Q: What does transition-state theory on optB88-vdW//r2SCAN+rVV10 give for the reaction HfCl4 → HfCl3* + Cl* at a full inhibitor layer of aniline (bound by aniline → C6H6N* + ½ H2; 4.5 per nm²), less one molecule per cell, on clean TiN(100) (1.78 nm² slab cell, gas phase at 10 Pa) (remark: not checked against measurements; from a constrained structure, not a true saddle; the top may be a constrained point on the way into the layer; with estimated vibrations)?
A: The base-10 logarithm of the per-site net rate in s⁻¹ at 150 °C, assuming no competing reactions is 1.8, the base-10 logarithm of the per-site net rate in s⁻¹ at 250 °C, assuming no competing reactions is 1.3 and the base-10 logarithm of the per-site net rate in s⁻¹ at 350 °C, assuming no competing reactions is 1.0.